Computed values

| compound | symmetry | case | functional | calculated direct band gap [eV] |
|---|---|---|---|---|
| tetragonal Al5PAs4 | I-4 | (001) in-plane biaxial strain of -3% | r2SCAN+D4 | 1.893 |